First-principles data

hydroxylated monoclinic ZrO2 (-111) surface with a bridging OH density of 4.5 nm⁻², reaction O-H* + Mo(C6H6)2 → O-Mo(C6H6)(C6H6·H)*, 1.33 nm² cell, gas at 10 Pa | transition-state theory on rev-vdW-DF2//r²SCAN+rVV10 (remark: this method missed its lab check on sticking probabilities; a lower path may exist; from a constrained structure, not a true saddle; with estimated vibrations) | log10 of the forward rate constant from the adsorbed state (s⁻¹) at 250 °C -13.8
clean (010)-oriented NiSi surface (Pnma convention, b shorter than a and c), surface Ni atom (bonded to 6 Si, and to Co of the adsorbate; 1.4 Å below the adsorbate-free surface's top heavy atom) beside intact adsorbed CoCp(CO)2, coverage 0.89 per nm² | r²SCAN+rVV10 (remark: the thin slab distorts; the surface is metastable, as it has a lower form; partly dissociated, with a bond stretched by over 18%; a bond of the surface opens) | distance from Ni to its nearest bonded Si neighbour 2.29 Å | maximum bond distance r_max(Ni–Si) 2.46 Å | Ni–Co bond length to the adsorbate 2.70 Å
4H-carborundum, Si-site Re, on the quasi-cubic site of Si, net spin 1 μB at charge +2 and 2 μB at charge +1 | HSE (remark: such energies were too low in their lab check) | vertical emission energy for radiative electron capture at charge state +2 2.60 eV | vertical excitation energy from the VBM to the defect level, initial charge state +2 0.54 eV
H:Si0.5Ge0.5(100)-(2×1) with both atoms of every dimer singly H-terminated, S atom (in ClOS; bonded to O and Cl) of reacted SOCl2 (split into ClOS (on Si) and Cl (on Ge)), coverage 0.82 per nm² | HSE06 ΔSCF on r²SCAN+rVV10 geometries (remark: its lab check passed, but had no case like this; one random arrangement of the alloy; other products may be lower; less sure, as electrons probably drifted into a level that the hole pulls down) | BE(S 2p3/2) relative to E_vac of the surface prior to adsorption (single-line experimental calibration) 169.40 eV
gas-phase reaction TaMe5 → TaMe4 + Me | PBE0-D3(BJ) | bond dissociation enthalpy (BDE) at 298 K 229.8 kJ/mol | reaction entropy at a temperature of 298 K and a pressure of 1 bar 183 J/(mol K)
clean GaN(000-1)-(2×2) with Ga adatoms, neutral B atom on Ga's site, 1.05 nm² cell | r²SCAN+rVV10 | Bader charge of the B atom (in an adatom's place) 2.17 e | Bader charge of the B atom (in the second atomic layer) 2.20 e | Bader charge of the B atom (in the fourth atomic layer) 2.21 e | Bader charge of the B atom (in the sixth atomic layer) 2.19 e
bare Co(0001), ordered monolayer of the carboxylic acid C12H24O2 (R-COOH → RCOO* + ½ H2, R = undecyl), 3.81 molecules per nm², 1 per cell | rev-vdW-DF2 | N_gauche in the tails 0 per cell | number of adsorbate–surface bonds averaged over the molecules 2 per molecule | avg. bond length, adsorbate O to substrate Co 1.97 Å
Si (elemental silicon), Mo interstitial, charge +1, spin 1/2, about C3v symmetry | PBEsol on HSE06 geometries (remark: sensitive to the k-mesh) | integrated spin density summed over all Mo sites 0.12 electrons | integrated spin density summed over all Si sites 0.88 electrons
surface-bound CHC on the mixed Co/Si-terminated (110) plane of CoSi2, 1.21 nm² cell | RPBE//rev-vdW-DF2 (remark: not checked against measurements; the surface itself rearranges; at best metastable in rev-vdW-DF2) | integral formation energy per adsorbate at 9.9 nm⁻², CH4(g)/H2(g) references 4.42 eV
gas-phase reaction PbF3 → PbF2 + F | PBE0-D3(BJ) | Pb-F bond distance to the departing ligand in the reactant complex 2.026 Å | sum of Wiberg-Mayer bond orders to the leaving ligand 0.65 | relaxed force constant of the bond that breaks 264 N/m | net Bader charge on the leaving group in the reactant -0.62 e | vertical electronic dissociation energy (unrelaxed fragments) 156 kJ/mol
SbFCl⁻ + Cl dissociation channel of isolated SbFCl2⁻ | ωB97M-V//ωB97X-D3(BJ) (remark: not checked against measurements; a ground state's spin is unsure) | dissociation energy (T = 0 K) 3.55 eV
gaseous CrOCl3, name: trichlorooxochromium | binary-encounter-Bethe (BEB) theory on Hartree-Fock orbitals with an ωB97M-V threshold (remark: not checked against measurements; its ionization threshold is unsure; Hartree-Fock's electronic state may differ from DFT's) | electron-impact TICS at 12 eV 0.0913 Å² | electron-impact TICS at 15 eV 0.985 Å² | electron-impact TICS at 20 eV 3.83 Å² | electron-impact TICS at 30 eV 7.88 Å² | electron-impact TICS at 50 eV 11.5 Å² | electron-impact TICS at 70 eV 12.3 Å²
gas-phase reaction TaF4(NMe2) → TaHF4 + MeN=CH2 | ωB97M-V//PBE0-D3(BJ) (remark: not checked against measurements) | enthalpy change of the reaction at 298 K 213.1 kJ/mol | Gibbs energy change on reaction at 298 K and 1 bar 164 kJ/mol | Gibbs energy change on reaction at 500 K and 1 bar 129 kJ/mol | Gibbs energy change on reaction at 700 K and 1 bar 94 kJ/mol
the gas-phase dissociative electron attachment e⁻ + InH2(NEtMe) → InH2⁻ + NEtMe | ωB97M-V//ωB97X-D3(BJ) (remark: not checked against measurements) | thermodynamic threshold (T = 0 K) 1.31 eV
gaseous HfClBr2, name: dibromochlorohafnium | ωB97X-D3(BJ) | vibrational zero-point energy 0.068 eV
InGaZnO4 (indium gallium zinc oxide) [P2/m, #10], pair made of Ga-site Al and a Ga monovacancy, Ga and Zn ordered in rows, charge -3, atom: Al with 5 O at 1.73 to 2.14 Å, part of the defect | HSE06 ΔSCF on r²SCAN geometries (remark: such values missed their lab check, which had only other elements) | Al 2p core-level shift with respect to Al_Ga in the 0 charge state -1.37 eV
gas-phase dissociative ionization e⁻ + SiMe2(NMe2)2 → SiMe2(NMe2) + NMe2⁺ + 2 e⁻ | PBE0-D3(BJ)//ωB97X-D3(BJ) (remark: not checked against measurements; a ground state's spin is unsure; the ion is taken intact, though it has a lower isomer) | thermodynamic threshold (T = 0 K) 12.56 eV
H segregated at the Σ5 (210)[001] symmetric tilt grain boundary in fcc Cu, one solute atom per 0.86 nm² | RPBE (remark: only its sign in r2SCAN was checked against measurements) | Δ(2γ_int) per solute atom in the Rice-Wang model, solute at its most stable site on either fracture surface (negative = embrittling) -0.37 eV
Al substituting for Ir at the asymmetric 52.2° grain boundary (3 -4 0)/(2 -11 10) (Σ75) in CsCl-type IrAl, lowest arrangement found, 1.49 antisite atoms per nm² | r²SCAN (remark: not checked against measurements) | mean energy change per antisite atom on segregation from a substitutional site in bulk IrAl (negative if bound) -2.60 eV
Fe + Cu system (two neutral atoms in free space), lowest electronic state found, head-on collision, by centre-of-mass energy | scalar-relativistic MP2 (remark: not checked against measurements; less sure, as one determinant describes the pair poorly) | distance of closest approach at 100 eV 0.944 Å
initially clean (10-10) facet of wurtzite-phase ZnO with HF adsorbed to an areal density of 1.5 × 10¹⁴ cm⁻², 1.34 nm² cell | RPBE//r²SCAN+rVV10 | ΔV_vac relative to the unmodified surface, referenced to the bulk-like potential in the slab interior 0.59 eV
Al-for-Hf substitution in a metal-insulator-metal structure of monoclinic HfO2(010) with Mo(110) contacts and 5.6 nm⁻² of excess O, 5.4 Å from the electrode's outer plane at interface 1, in the monoclinic HfO2, at a site bonded to 7 O, 9.4×10¹³ per cm² | LAK (remark: one site in one model; not checked against measurements) | defect formation energy with EF at the electrode's Fermi level, referenced to bulk fcc Al and hcp Hf 2.48 eV
gaseous Hf(OMe)3(CO), name: carbonyltrimethoxohafnium | ωB97M-V//ωB97X-D3(BJ) (remark: not checked against measurements) | adiabatic ionization energy (AIE) 5.51 eV
CuAl2 (copper dialuminide) [I4/mcm, #140], interstitial Br (Br(i)) diffusion, at the highest saddle for diffusion along [001], Br next to 5 Al, host Al displaced off the lattice sites | r²SCAN | d_min(Br-Al) 2.36 Å | off-center displacement of Br from the vacancy at the nearest ideal Al site 1.42 Å | bromine hopping distance 2.40 Å
Pca21-phase Hf0.5Zr0.5O2 doped with 6.25% Y and 3.12% Ge (cation-site basis) and containing 1.56% compensating O vacancies (O-site basis), stress-free, one quasi-random Zr15Hf14Y2GeO63 cell | GGA-PBEsol | one third of the trace of the static dielectric tensor at fixed strain 25.8 | εa at fixed strain (static, long axis) 21.8 | εb at fixed strain (static) 27.0 | static dielectric constant along the polar c axis at fixed strain 28.6
ordered In0.75Al0.25As [P-43m, #215], In-site P, an ordered alloy | HSE (remark: spin-orbit coupling matters here, and is left out) | ε(2+/+) − Ev 0.70 eV | Ec − ε(2+/+) 0.34 eV | ε(+/0) − Ev 0.95 eV | donor ionization energy (+/0) 0.09 eV
amorphous HfO2 with 6.7 OH per nm², reaction O-H* + Hf(MeCp)2Me(OMe) → O-Hf(MeCp)2(OMe)* + CH4 (Hf(MeCp)2Me(OMe) = methoxo(methyl)bis(methylcyclopentadienyl)hafnium) at a full inhibitor layer of bis(dimethylamino)dimethylsilane (bound by SiMe2(NMe2)2 + H* → SiC4H12N* + C2H7N; 1.7 per nm²), 1.19 nm² cell | HSE06-D3(BJ)//r²SCAN+rVV10 (remark: not checked against measurements; a surface atom is drawn up, over an unknown barrier; one patch of a glass that a learned potential made) | energy of the adsorbed products relative to the separated reactants -1.05 eV
W(NtBu)2(NMe2)2 adsorbed on amorphous Al2O3 with 7.2 OH per nm², coverage 0.45 per nm², intact | r²SCAN+rVV10 (remark: not checked against measurements; one small patch, and a learned potential made the glass; the surface is metastable, as it has a lower form; at best metastable, as a reacted form is lower in r2SCAN+rVV10) | E_slab+ads − E_slab − E_ads,free -1.56 eV
TiN (titanium(III) nitride) [Fm-3m, #225], unsupported (111) film with a thickness of 3.06 nm, made, 25 atomic layers, both faces Ti-terminated, 300 K, current along [10-1] | RPBE on rescaled r²SCAN geometries (remark: not checked against measurements) | ballistic conductance divided by width (Gb/W) 27.6 G₀/nm | Sharvin conductance per unit cross section GSh/A 0.694 ×10¹⁵ S/m² | ratio of ballistic conductance per cross-sectional area to that of the bulk 0.564 | σ/σ_bulk (same constant τ) 0.354 | relative contribution of the majority spin channel to the total ballistic conductance 49 %
initially clean RuAl(110) after adsorption of 8.0 O atoms per nm², removal of one surface atom as Ru(g), 1.00 nm² cell | rev-vdW-DF2//r²SCAN+rVV10 (remark: not checked against measurements; a rebuilt layer, which a real surface needn't reach; an upper bound; r2SCAN+rVV10's magnetism here may be an artefact) | lowest removal energy found among the sites, with any ligands supplied by the surface 7.92 eV
rutile TiO2 with 1 Ge for Ti in 8 formula units, (101) film clamped to the lattice of MoO2, space group P1, the ideal rutile cell's axes, single domain at 0 K and fixed strain | r²SCAN+rVV10 with PBEsol's Born charges and ε∞ (remark: this method missed its lab check; the cell is polar, so this may be a frozen ferroelectric's response; undoped rutile TiO2 comes out much too soft) | relative permittivity normal to the film between −1 and +1 MV/cm 87.9 | out-of-plane induced polarization at 1 MV/cm (stiffer sense) 7.65 μC/cm² | capacitive energy density at 1 MV/cm (E ⊥ film plane, stiffer bias direction) 3.75 J/cm³
wurtzite Al0.75Sc0.25N with Zr on 6.25% of the cation sites and compensating vacancies on 2.08% of the cation sites, (0001) film at +2% biaxial strain, one quasi-random Al32Sc12Zr3N48 cell, single domain | r²SCAN+rVV10 (remark: not checked against measurements) | 31 component of the piezoelectric stress tensor e -0.61 C/m² | 15 component of the piezoelectric stress tensor e -0.10 C/m² | substrate-clamped piezoelectric coefficient (e31,f) -2.95 C/m²